formula, symmetry, case, theory, remark, result
amorphous InGaZnO4 (cooled at 270 K/ps), -, "Zn atom (bonded to 4 O; 2.44 Å from the defect) at interstitial H (charge +1; as a hydroxyl; nearest metals Zn at 2.4 Å, Zn at 2.6 Å, In at 2.7 Å, Ga at 3.0 Å and In at 3.0 Å)", DFT-r2SCAN, such values missed their lab check; a learned potential made the glass; includes a lasting rearrangement of the glass, ⁶⁷Zn quadrupole coupling constant (C_Q) 19.4 MHz; asymmetry parameter of the nuclear quadrupole interaction 0.78
gaseous BOF2, -, name: difluorooxoboron, CCSD(T)//ωB97X-D3(BJ), not checked against measurements, ionisation energy (vertical) 14.05 eV; AIE 13.13 eV; vertical first electron affinity 3.18 eV; EA_adiab 3.72 eV; E(neutral) − E(anion) at the anion's equilibrium geometry 4.38 eV
4H-SiC, -, "Ir_Si center, Wyckoff 2b site, 4-fold coordinated by C, mean neighbour distance 1.89 Å", G0W0@r2SCAN + r2SCAN relaxation energies, "spin-orbit coupling matters here, and is left out; less sure for a partly filled d or f shell; the host's gap may be too narrow; not converged with the cell's size; not checked against measurements", (+1/0) donor level above the valence band 1.90 eV
substitutional Al on the Ga site in freestanding GaS monolayer, -, -, DFT-HSE06, -, stable charge state at midgap Fermi level 0.00 e; one and only stable charge state 0.00 e
180° ferroelectric domain wall lying in the (10-10) plane of wurtzite ZnO, -, IDB* wall with zigzag geometry, DFT-r2SCAN, not checked against measurements, γ_DW 167.3 mJ/m²; ΔP across the domain wall 169.3 μC cm⁻²
180° domain wall on (10-10) in R3c LiNbO3, -, "X-oriented 180° domain wall, biaxially strained by -2% transverse to the polar axis", r2SCAN+rVV10, -, domain wall width 2ξ from a tanh fit 1.9 Å
"HfO2(-111) (monoclinic, chlorinated surface, 9.2 Cl/nm²)", -, "reaction HfH2* + 2 Cl* → Hf vacancy + HfH2Cl2(g) at a top Hf atom (originally bonded to 4 O and 3 Cl), lateral cell area of 1.31 nm²", ωB97M-V//r2SCAN+rVV10, not checked against measurements; includes the strain of a crowded layer; may include a rearrangement of the surface, E_des of the etch product 3.64 eV
half-Heusler MgNiSb, F-43m, r2SCAN structure, r2SCAN with spin–orbit coupling + Boltzmann transport with a constant mean free path, the same calculation in r2SCAN missed its lab check, initial slope dρ_H/dB of the ordinary Hall resistivity at 295 K (negative if electron-like) 2.29 ×10⁻¹⁰ m³/C
HCHO adsorbed on Mo(111), -, -, detailed balance with unit sticking on optB88-vdW//rev-vdW-DF2, the same calculation in rev-vdW-DF2 missed its lab check on binding energies, log10 k_des (s⁻¹) at 200 °C -5.7; log10 k_des (s⁻¹) at 300 °C -1.7; log10 k_des (s⁻¹) at 400 °C 1.0
"CH4 on unpassivated, bare Ni(111)", -, "molecular adsorbate, areal density 1.20 nm⁻²", r2SCAN+rVV10, -, "q_ads (Bader, net) -0.02 e; adsorbate-induced work function change -0.18 eV; absolute Hirshfeld spin moment of the adsorbate 0.00 μB"
single gas-phase pair of neutral Tc and Pt atoms, -, "lowest-energy electronic solution found, head-on encounter, energy as E_CM", scalar-relativistic LDA, not checked against measurements, distance of closest approach r_0 at E = 300 eV 0.958 Å; distance of closest approach r_0 at E = 1000 eV 0.729 Å; distance of closest approach r_0 at E = 3000 eV 0.535 Å
"TiN(111), with a full layer of NH in the places of the next N", -, surface Ti atom (bonded to 6 N; 1.1 Å below the surface's top heavy atom; one of 12 alike), PBEsol ΔSCF on r2SCAN+rVV10 geometries, "its lab check passed, but had no case like this; an idealized termination", XPS chemical shift of Ti 2p3/2 from the substrate component 0.08 eV
bare rutile SnO2(110), -, "ordered monolayer of the thiol C8H18S (R-SH → RS* + H*, R = octyl, H* on a surface anion)", rev-vdW-DF2, "this kind of calculation missed its lab check; sensitive to the slab's thickness; at one density or more, the slab's gap closes, so charge may pass between its sides", "energetically most favorable coverage on a per-molecule basis (out of 2.33, 3.11 and 4.66) 2.33 molecules/nm²"
β-Si3N4, -, "Ge_N center, 3-coordinate N site, mean N–Si bond length 1.73 Å, spin-only moments 0 μB (charge +1) and 1 μB (charge 0)", DD-r2SCAN, one charge is never the lowest (negative U); such values missed their lab check, 0 K emission peak width (FWHM) for capture of a CBM electron by the +1 charge state 0.58 eV; PL band width W(0 K) for hole capture by the 0 state 0.44 eV
"Ag_6 on the (101) face of α-cristobalite SiO2, single silanol number 4.9 OH/nm²", -, "lowest-energy 2D structure, lying flat", r2SCAN+rVV10, the flat form isn't level, "closest Ag···Ag contact within the cluster 2.64 Å; d_min(H_surf) 2.31 Å; net atomic charge summed over the cluster, Bader method 0.16 e; net spin magnetization of the cluster by Hirshfeld partitioning 0.0 μB; cluster/support interaction energy with the isolated cluster kept at its adsorbed geometry (positive for attraction) 1.54 eV"
alpha-Al2O3, R-3c, "vacancy of Al, charge +1, spin 1, about C1 symmetry, nucleus: O with 1 O at 1.48 Å and 2 Al at 1.99 to 2.10 Å, 2.7 Å from the atom with the most spin", r2SCAN on HSE06 geometries, the state is in doubt, ¹⁷O C_Q -20.4 MHz; Voronoi atomic spin population ρ 0.063 electrons
"aqueous conversion of [Pb(HO2)(H2O)4]⁺ (roughly square pyramidal, singlet, ligand bound by 1 O, protonated at O) to [Pb(HO2)(H2O)2]⁺ (trigonal pyramidal, singlet, ligand bound by 1 O, protonated at O)", -, "balanced by liquid water; ligand, in any protonation state: peroxide", LC-ωPBE-D3(BJ)/SMD//B3LYP-D4 with no outer waters, not checked against measurements, standard Gibbs free energy change at 25 °C -17.9 kJ mol⁻¹
breaking of the Si-N bond by F⁻(aq) in silicon nitride modeled as the cluster Si(NHSiH3)(NH2)2-NH2, -, "explicit solvation by 3 further H2O, 1 mol dm⁻³ etchant, by an associative mechanism", ωB97M-V/SMD//B3LYP-D4, this method missed its lab check, relative electronic energy of the pre-reactive complex (separated reactants set to zero) -42.1 kJ mol⁻¹; ΔE_elec of TS1 (Si-F formation) vs. separated reactants -7.2 kJ mol⁻¹; electronic energy of formation of the first intermediate (adduct) from the isolated reactants -34.4 kJ mol⁻¹; electronic energy of the hydrogen-transfer transition state (TS2) referenced to the infinitely separated reactants -21.5 kJ mol⁻¹; electronic energy ΔE of intermediate 2 (adduct) referenced to the free reactants -42.8 kJ mol⁻¹; third-step (Si–N bond scission) transition-state electronic energy relative to the reactants at infinite separation -9.1 kJ mol⁻¹
Si-doped tetragonal ZrO2 (P42/nmc) with 6.25% of the cation sites substituted, -, "in-plane cell vectors of the polar phase's (001) plane scaled by -2% biaxial strain, own orientation of lowest energy, one special quasi-random Zr30Si2O64 cell", DFT-PBEsol, the same calculation in r2SCAN+rVV10 missed its lab check, "⟨ε^S⟩, static relative permittivity 36.5; static permittivity normal to the film at fixed strain, with its fourfold axis in the film's plane 45.2; lowest principal clamped static permittivity ε^S 20.8; intermediate principal static dielectric constant (strain-clamped) 41.3; largest principal static relative permittivity ε^S 47.4"
"NH3/NiO(100), clean surface", -, "molecular adsorbate, areal density 0.73 nm⁻²", RPBE-D3//r2SCAN+rVV10, not checked against measurements; no Hubbard U, adsorption energy E_ads (negative = exothermic) -0.91 eV
"Sn-doped 3C-SiC (F-43m, 7.6×10²⁰ cm⁻³, 1.56% of C sites substituted)", -, "periodic charge-neutral doping, pristine r2SCAN lattice constants, SOC not included", DFT-r2SCAN, the same calculation in HSE06 missed its lab check; other states lie between the host-like edges, calculated doped-minus-undoped band gap difference using the host-like band edges 0.115 eV
amorphous In-Ga-Zn-O (In:Ga:Zn = 4:2:3), -, "In atom (with a share of the trapped electrons; neighbours O at 2.24, 2.24, 2.26 and 2.32 Å; nearest metal Zn at 2.72 Å; 2.08 Å from the defect) at an O vacancy (charge 0; the missing O was bonded to 3 In and 1 Zn; nearest metals Zn at 1.8 Å, In at 2.1 Å, In at 2.6 Å, In at 2.7 Å and Ga at 3.1 Å)", HSE06 ΔSCF on r2SCAN geometries, not checked against measurements; a learned potential made the glass, In 3d binding energy relative to the average for indium in the defect-free film -0.46 eV
cubic In2O3, -, "Al_In center, In site with 6 O ligands, mean bond length 2.19 Å, net spin moment 1 μB when the charge is +1 and 0 μB when it is 0, metastable geometry at charge 0", DD-r2SCAN, from an extrapolated curve; such values missed their lab check, "reorganization energy in charge state +1, from the optimized geometry of charge state 0 1.11 eV; dimensionless Huang–Rhys coupling constant S for the defect relaxing in charge state +1 from its charge 0 geometry 32"
N-incorporated SiO2 on the polar surfaces of 4H-SiC, -, C atom (bonded to 4 Si at 1.87 to 1.91 Å; 4.9 Å from the defect's centre; 3.8 Å into the 4H-SiC from the interface at the Si face (0001) of 4H-SiC) at interstitial H (charge -1; 7.1 Å into the 4H-SiC from the interface at the C face (000-1) of 4H-SiC) in a stack, r2SCAN ΔSCF on HSE06 geometries, atoms' shifts narrowly missed their lab check; one small model of the interface, XPS binding-energy shift of C 1s from the same atom's defect-free value -0.30 eV